Formula  Symmetry  Theory  r2SCAN high-frequency relative permittivity  experimental value
orthorhombic Na2SiP2  Ibam  r2SCAN  5.99  -
olivine-type Mg2GeS4  -  r2SCAN  4.92  -
monoclinic BiCaO2Cl  P21/m  r2SCAN  3.78  -
wurtz-kesterite ZnCu2GeS4  -  r2SCAN  7.83  ZnCu2GeS4 (phase not stated): electronic permittivity = 6.3 (Sellmeier extrapolation to infinite wavelength, spectroscopic ellipsometry)
orthorhombic Ga2ZnGeN4  Pmn21  r2SCAN  5.46  -
ilmenite-type ZnGeO3  R-3  r2SCAN  4.09  -
Ti3Sn7O20  Cmmm  r2SCAN  4.76  -
ZrMo2O8  P213  r2SCAN  3.56  -